{"formula": "C5H11CuN3O3", "sg": "P-1", "xc": "r2SCAN+rVV10", "number of electrons in occupied 3d states per Cu atom": 9.3, "centre of gravity of the occupied Cu 3d states with respect to the top of the valence band [eV]": -2.05, "number of electrons in occupied 2p states per C atom": 2.4, "centre of gravity of the occupied C 2p states with respect to the top of the valence band [eV]": -6.46, "number of electrons in occupied 2p states per O atom": 4.4, "centre of gravity of the occupied O 2p states with respect to the top of the valence band [eV]": -4.77}
{"formula": "C2H5N11O2", "sg": "P-1", "xc": "r2SCAN+rVV10", "number of electrons in occupied 2p states per C atom": 2.1, "centre of gravity of the occupied C 2p states with respect to the top of the valence band [eV]": -6.14, "number of electrons in occupied 1s states per H atom": 0.5, "centre of gravity of the occupied H 1s states with respect to the top of the valence band [eV]": -8.09, "number of electrons in occupied 2p states per O atom": 4.3, "centre of gravity of the occupied O 2p states with respect to the top of the valence band [eV]": -3.74}
{"formula": "Y6CoIn2", "sg": "Fm-3m", "xc": "r2SCAN", "number of electrons in occupied 5p states per In atom": 2.6, "occupied In 5p band center relative to the Fermi level [eV]": -1.34}
{"formula": "SrRhAl4", "sg": "Pmma", "xc": "r2SCAN", "number of electrons in occupied 4d states per Rh atom": 8.5, "occupied Rh 4d band center relative to the Fermi level [eV]": -3.22, "number of electrons in occupied 3p states per Al atom": 2.3, "occupied Al 3p band center relative to the Fermi level [eV]": -2.98}